First-principles data

## Zr3TiN4 [I4/mmm, tetragonal], neutral missing N atom (next to 1 Ti and 5 Zr), calculated in a cell of 32 atoms
HISS results
average DOS within approximately ±0.4 eV of the Fermi level: 0.301 states/eV per atom

## Pd9Al2Bi [P4/mmm, tetragonal]
DFT-HSE06 results
average DOS within approximately ±0.4 eV of the Fermi level: 0.406 states/eV per atom